Calculated properties

SrZnTi2O6 (C2/c) by r²SCAN shifted to the HSE06 gap → long-wavelength index of refraction 1.90, high-frequency dielectric constant 3.61, real part of the complex refractive index at 589 nm 1.94, birefringence Δn at long wavelengths 0.060, optical birefringence at 589 nm 0.066, Vd 31
RuHCl₅ (C2/c) by r²SCAN+rVV10 shifted to the HSE06 gap → long-wavelength index of refraction 2.33, high-frequency dielectric constant 5.44, real part of the complex refractive index at 589 nm 2.81, birefringence Δn at long wavelengths 0.412, optical birefringence at 589 nm 0.567, direct optical absorption onset E_onset at 1 μm⁻¹ 2.02 eV
CuFe2V3O12 (P-1) by r²SCAN+U shifted to the HSE06 gap → long-wavelength index of refraction 2.33, high-frequency dielectric constant 5.42, real part of the complex refractive index at 589 nm 2.80, birefringence Δn at long wavelengths 0.316, optical birefringence at 589 nm 1.135, direct optical absorption onset E_onset at 1 μm⁻¹ 1.90 eV
rubidium lead plutonium oxide RbPb₂PuO₆ (R3) by r²SCAN shifted to the HSE06 gap → long-wavelength index of refraction 2.33, high-frequency dielectric constant 5.41, real part of the complex refractive index at 589 nm 2.57, birefringence Δn at long wavelengths 0.162, optical birefringence at 589 nm 0.271, direct optical absorption onset E_onset at 1 μm⁻¹ 2.51 eV
silver bismuth selenide AgBi₃Se₅ (C2/m) by r²SCAN+rVV10 shifted to the HSE06 gap → long-wavelength index of refraction 4.12, high-frequency dielectric constant 17.0, real part of the complex refractive index at 589 nm 5.70, birefringence Δn at long wavelengths 0.283, optical birefringence at 589 nm 0.927, direct optical absorption onset E_onset at 1 μm⁻¹ 1.25 eV
Ag3Cl2F (I4/mmm) by r²SCAN shifted to the HSE06 gap → long-wavelength index of refraction 2.00, high-frequency dielectric constant 4.01, real part of the complex refractive index at 589 nm 2.06, birefringence Δn at long wavelengths 0.019, optical birefringence at 589 nm 0.024, direct optical absorption onset E_onset at 1 μm⁻¹ 4.19 eV
Mg₂(SeO₃)F₂ (Pnma) by r²SCAN shifted to the HSE06 gap → long-wavelength index of refraction 1.66, high-frequency dielectric constant 2.77, real part of the complex refractive index at 589 nm 1.68, birefringence Δn at long wavelengths 0.096, optical birefringence at 589 nm 0.102, Vd 52
Ni₅V₂O₈(OH)₄ (C2/m) by r²SCAN+U shifted to the HSE06 gap → long-wavelength index of refraction 2.05, high-frequency dielectric constant 4.22, real part of the complex refractive index at 589 nm 2.12, birefringence Δn at long wavelengths 0.025, optical birefringence at 589 nm 0.028, Vd 22
cesium gallium plutonium chloride CsGaPu₂Cl₈ (P2/m) by r²SCAN+rVV10 shifted to the HSE06 gap → long-wavelength index of refraction 1.81, high-frequency dielectric constant 3.28, real part of the complex refractive index at 589 nm 1.84, birefringence Δn at long wavelengths 0.018, optical birefringence at 589 nm 0.020, Vd 36
PbMnO(BO₃) (Pnma) by r²SCAN+U shifted to the HSE06 gap → long-wavelength index of refraction 2.08, high-frequency dielectric constant 4.34, real part of the complex refractive index at 589 nm 2.17, birefringence Δn at long wavelengths 0.145, optical birefringence at 589 nm 0.173, direct optical absorption onset E_onset at 1 μm⁻¹ 2.78 eV
mullite-type LaMn₂O₅ by r²SCAN+U shifted to the HSE06 gap → long-wavelength index of refraction 2.25, high-frequency dielectric constant 5.06, real part of the complex refractive index at 589 nm 2.35, birefringence Δn at long wavelengths 0.158, optical birefringence at 589 nm 0.178, Vd 16
barium titanium fluoride BaTiF₆ (R3̄m) by r²SCAN shifted to the HSE06 gap → long-wavelength index of refraction 1.59, high-frequency dielectric constant 2.53, real part of the complex refractive index at 589 nm 1.60, birefringence Δn at long wavelengths 0.028, optical birefringence at 589 nm 0.029, Vd 57